2-atom copper nucleus on α-cristobalite SiO2(101) bearing 4.9 single (non-geminal) silanols per nm², most stable structure located, not reacted with the substrate; r²SCAN+rVV10 (remark: this method missed its lab check; the intact adatom is only metastable); energy released per atom when isolated adatoms aggregate into the cluster (positive if exothermic): 1.08 eV; energy required to detach a single atom from the cluster onto the bare surface as an isolated adatom: 2.17 eV
supported W_2 cluster on (2×1) Si(100) with a non-alternating OH/H termination (one of each per dimer, OH on one side of the row only), lowest-energy configuration found, surface reaction allowed; rev-vdW-DF2 (remark: the same calculation in r2SCAN+rVV10 missed its lab check; may include a change of the surface itself; an atom lies within the surface; the lowest form lies wholly beneath the top layer; it reacts with the surface, and a lower structure may well be missing); energy released per atom when isolated adatoms aggregate into the cluster (positive if exothermic): 0.34 eV